crystal & system & theory & remark & Fermi contact term for ⁶¹Ni [MHz] \\
\hline
m-HfO2 & Ni at the Hf position (Ni(Hf)), charge +2, spin 1, about C1 symmetry, nucleus: Ni with 6 O at 1.84 to 2.01 Å, part of the defect, 1.94 Å from the atom with the most spin & r2SCAN on HSE06 geometries & transition-metal guests' couplings missed their lab check; a lower, rearranged state exists; much of the isotropic part may be the PAW potential's error; the orbital term is left out, and may be large & 8.56 \\